Simulation summary

crystal  case  theory  remark  result
free-standing (101) slab of polar orthorhombic (Pca21) Hf₀.₅Zr₀.₅O₂ with 8 cation layers  polar axis: c, ordering: alternate Hf and Zr planes, adsorbates: none  one-shot HSE06 on r²SCAN+rVV10 orbitals and geometries  this method missed its lab check; the k-mesh can miss a band edge  ionization energy (IE) from the bulk VBM at the face with positive polarization charge 6.35 eV; ionisation energy from the bulk band edge (polarisation's negative face) 8.47 eV
free-standing (010) slab of polar orthorhombic (Pca21) HfO₂ with 3 cation layers  bare slab, polar direction along c  HSE06 on r²SCAN+rVV10 geometries  not checked against measurements; it may have no barrier to the lower form; only metastable; the k-mesh can miss a band edge  E_vac − E_VBM at the surface with the higher E_vac 8.11 eV; surface ionization potential on the side where the vacuum level lies lower 7.90 eV; electron affinity χ on the side with the higher vacuum level 3.41 eV; E_EA on the low-vacuum-level side of the slab 3.21 eV; calculated VBM–CBM gap (counting any surface states) 4.70 eV
free-standing (100) slab of antipolar orthorhombic (Pbca) ZrO₂ with 2 cation layers  10.1 x 5.3 x 5.1 Å reference cell for hkl, uncovered surfaces  HSE06 on r²SCAN+rVV10 geometries  not checked against measurements; the k-mesh can miss a band edge  ionisation potential averaged over the two faces 8.21 eV; mean electron affinity of the two faces 3.00 eV; calculated VBM–CBM gap (counting any surface states) 5.21 eV